When tetragonal HfWCoSi₂ in I-4m2, #119 (+1.5% isotropic strain within the (001) plane) is calculated with PET-OMat-S (machine-learned potential), the strain energy is 3.783 meV/atom and the ⟨σ∥⟩ (tension positive) is 2.510 GPa.
We ran r2SCAN+rVV10 on orthorhombic chromium monoboride and found that its calculated band gap is 0.00 eV. Measurements on it find a band gap of 0 eV (orthorhombic, Bf type, metallic, no gap).
We ran rSCAN on SrFe2P4O14 in P-1 (+3% biaxial strain in the (001) plane) (remark: not the ground state) and found that its directionally averaged hole effective mass (harmonic mean) is 1.831 m0 and its maximum atom-resolved spin moment is 4.208 Bohr magnetons.
When monoclinic HfPt₃S₈ in C2/m, #12 is calculated with DFT (LDA), the electron effective mass is 0.46 m0.
When monoclinic InScAl₂S₆ in Cm, #8 is calculated with LAK (remark: doubtful: it includes the strain energy of another functional's geometry), the ΔHf is -1.35 eV/atom.
We ran DFT-PBEsol on cubic trimanganese silicide in Pm-3m, #221 and found that its c12 is 219.4 GPa, its c44 is 158.2 GPa, its maximum atom-resolved spin moment is 1.597 Bohr magnetons and its Voigt-Reuss-Hill Poisson ratio ν_VRH is 0.354. When Mn3Si (DO3, Fm-3m) is measured, the ordered moment is 1.72 μB (for Mn, B site).
When rhombohedral TiNbCo₄Al₂ in R-3m, #166 is calculated with DFT (r2SCAN), the density of states within about 0.2 eV of the Fermi energy is 0.360 states/eV per atom, the electron spin polarization in an energy window around EF is 99.81 % and the maximum atom-resolved spin moment is 1.078 Bohr magnetons.
When orthorhombic Y₂InN₃ in Immm, #71 is calculated with PBE0@PBE, the calculated band gap is 3.13 eV.
We ran PET-OMAD-S (machine-learned potential) on cubic SrTiO3 in Pm-3m (+2.4% biaxial strain in the (110) plane, other dimensions held) and found that its strain energy is 16.85 meV/atom and its ⟨σ∥⟩ (tension positive) is 9.069 GPa.
We ran HSE06@PBE on monoclinic GaAl₅P₆ in Cm, #8 and found that its calculated minimum vertical band gap is 2.467 eV.
We ran DFT-PBE on trigonal CoZnOS in P3m1, #156 and found that its net magnetic moment μ is 0.74 μB/atom.
When tetragonal gallium(III) phosphate in I-4, #82 (constrained to the AlPO₄ lattice) is calculated with DFT-PBEsol, the avg. NN distance rNN is 1.590 Å and the average nearest-neighbor distance at the 4-coordinate Ga site is 1.827 Å.
When rutile TiO2 in P42/mnm (+2% uniaxial strain along [100]) is calculated with CHGNet 0.3.0 (machine-learned potential), the strain energy is 1.775 meV/atom and the uniaxial stress (tension positive) is 2.716 GPa.
When trigonal Al₈Te₃Se₃S₂ in P3m1, #156 is calculated with PBE+D3(BJ), the mean atomic volume is 25.8 Å³ per atom.
We ran PBE+D3 on trigonal InAlP₂ in P3m1, #156 (-0.5% isotropic strain within the (0001) plane) and found that its mean atomic volume is 22.9 Å³ per atom.
We ran PBE+D3(BJ) on GeS2 in P42/nmc (-3% biaxial strain in the (001) plane) and found that its perpendicular strain ε⊥ along the (001) normal is 2.728 %.
When MnFe2Pd4Ni5 in P4mm (-1.2% biaxial strain in the (110) plane) is calculated with DFT-PBEsol, the a is 3.708 Å, the length of lattice vector c is 10.56 Å, the mass density is 10.13 g/cm^3, the avg. NN distance rNN is 2.515 Å, the minimum first-shell coordination distance d_min of Fe is 2.412 Å and the largest Fe–ligand distance in the first coordination shell is 2.651 Å.
When trigonal Cd₂Sn₂S₃Te in P3m1, #156 is calculated with DFT-PBEsol, the mean atomic volume is 28.8 Å³ per atom.
We ran PET-MAD-S 1.6 (machine-learned potential) on B2 LaHg and found that its ΔHf is -0.56 eV/atom.
When HfZrN2 in P-3m1 (on the lattice of HfMoN2) is calculated with DFT (r2SCAN), the average nearest-neighbor distance at the 6-coordinate Zr site is 2.286 Å.
When cubic Cs₂TaNbO₆ in Fm-3m, #225 is calculated with LAK, the ΔHf is -2.63 eV/atom.
When rutile MnF2 in P42/mnm (+3.6% biaxial strain in the (001) plane) is calculated with DFT-PBEsol (remark: not the ground state; doubtful), the lowest zone-center optical phonon frequency (negative if imaginary) is 67.97 cm-1.
When cubic PbSi₅N₈ in F-43m, #216 is calculated with HSE06@PBE, the calculated band gap is 3.61 eV.
We ran DFT-PBE on cubic CuInAl in F-43m, #216 and found that its calculated band gap is 0.00 eV.